Crystal; Symmetry; System; Functional; Remark; Result
CdMgO4Zn2; I-42m, No. 121; neutral Mg antisite on the Zn site, 32-atom cell, from the pure elements; r2SCAN meta-GGA; -; ΔEf -2.51 eV
C3N3Ti4V2; P3m1, No. 156; neutral C antisite on the N site (site 3 of 3), 48-atom cell, from the pure elements; GAM; doubtful: it includes the strain energy of another functional's geometry; ΔEf 1.13 eV
Al2Te4Zn; P-42m, No. 111; In substitutional on Zn, 1 in 4; HSE06 hybrid DFT; -; "calculated widest band gap in the vicinity of the Fermi level 1.511 eV; calculated energy separation between the highest filled and lowest empty states 0.000 eV"
Mg4As3P5; P1; -; MACE-MPA-0 (machine-learned potential); -; "speed of sound (shear waves, polycrystal) 2.465 km/s; Debye temperature (elastic) 283.9 K"
Al3Cu2; P-3m1, No. 164; Ag substitutional on Al (11-fold site), 1 in 18; GGA-PBEsol; doubtful; substitution energy -0.27 eV
Mo4Nb3W4; -; (100) surface slab, about 14 Å thick (on the ordered crystal's own axes); HISS; -; average DOS within approximately ±0.2 eV of the Fermi level 0.414 states/eV per atom
Hf3Se10Zr2; -; free-standing 2D crystal; optB86b-vdW; -; E_vac − E_VBM 5.60 eV
CrKNa2O4; I-42m, No. 121; -; GGA-PBEsol; -; "average DOS within approximately ±0.4 eV of the Fermi level 0.334 states/eV per atom; degree of spin polarisation around EF 98.61 %; highest spin magnetic moment among all atomic sites 0.774 Bohr magnetons"